Computed values

Calculations on MnO (I-4m2, No. 119) with r²SCAN+rVV10 yield a net moment of 0.00 μB/atom.